Simulation summary

unsupported 8-cation-layer ZrO2 (110) slab cleaved from the monoclinic P21/c phase, with 1 × (O replaced by 2 F) on each face per 39 Å² cell / one-shot HSE06 on r2SCAN+rVV10 orbitals and geometries (remark: not checked against measurements; the k-mesh can miss a band edge) / ionization energy averaged over both surfaces 9.04 eV / depth of the conduction band minimum below the vacuum level, averaged over both faces 3.58 eV / calculated electronic band gap (counting any surface states) 5.45 eV
freestanding HfO2 membrane with (001) faces and 6 cation layers, derived from the polar oIII polymorph (Pca2_1), polar axis c, with 1 × (O replaced by 2 Cl) on each face per 26 Å² cell, faces named by its polarization as cut / one-shot HSE06 on r2SCAN+rVV10 orbitals and geometries (remark: not checked against measurements; the film left that phase as it relaxed, and what it became depends on the search; the k-mesh can miss a band edge) / ionization potential E_vac − E_VBM at the positively polarized surface 8.58 eV / ionization potential of the negatively polarized surface 8.68 eV / electron affinity (EA) on the face with positive polarisation charge 3.43 eV / electron affinity of the negative polar surface 3.54 eV / calculated electronic band gap (counting any surface states) 5.15 eV
a free-standing (211) film of 5 cation layers cut from antipolar orthorhombic (Pbca) Hf0.5Zr0.5O2, indexed on a 10.0 × 5.2 × 5.1 Å cell, Hf and Zr in alternate planes, with 4 H2O taken up on each face per 90 Å² cell / r2SCAN+rVV10 (remark: the same calculation in HSE06 missed its lab check; sensitive to the arrangement of H; the k-mesh can miss a band edge) / E_vac − E_VBM(bulk) on the side with the higher vacuum level 6.80 eV / ionisation energy from the bulk band edge (face with the lower vacuum level) 6.43 eV